Simulation summary

Crystal; Symmetry; System; Theory; Remark; Result
SnNi₃; I4/mmm, no. 139; (110) in-plane biaxial strain of -2%; PET-MAD-S 1.6 (machine-learned potential); -; minimum optical phonon frequency ω_min at the Γ point (imaginary modes negative) 160.7 cm^-1
B2 RhAl; Pm-3m; -; r2SCAN+SOC; -; density of states N(E) averaged over approximately EF ± 0.4 eV 0.322 states/eV per atom
Nb₂CSb; R3̄m, no. 166; -; GGA-PBEsol; -; "minimum optical phonon frequency ω_min at the Γ point (imaginary modes negative) 91.48 cm^-1; phonon-limited in-plane resistivity ρab at 300 K 33.66 μΩ·cm; ρph(300 K) along c 37.87 μΩ·cm; λe-ph 0.803; electron mean free path λ (300 K) 3.036 nm"
B₃N₂As; I4̄m2, no. 119; under an applied pressure of 7.5 GPa; r²SCAN; -; cell volume per atom 8.0 Å³ per atom
C49 HfSi₂; -; (010) in-plane biaxial strain of +0.5%; PET-OMat-S (machine-learned potential); -; minimum optical phonon frequency ω_min at the Γ point (imaginary modes negative) 102.4 cm^-1
SnAg₂MgSe₄; I4̄2m, no. 121; (100) in-plane biaxial strain of -0.5%; SevenNet-l3i5+D3(BJ) (machine-learned potential); -; "energy difference ΔE with respect to the unstrained lattice 0.125 meV/atom; mean biaxial stress (tension positive) -0.148 GPa"
ordered Pb₂CdSe₂.₅S₀.₅; C2/m, no. 12; -; r²SCAN; doubtful: the cell and its end members may not have kept one structure; E_mix (ref. Pb₂CdS₃ and Pb₂CdSe₃, both Immm) 1.600 meV/atom
Mg₂CaAsSb; P3m1, no. 156; -; evGW0@r2SCAN; -; theoretical Eg (direct) 2.137 eV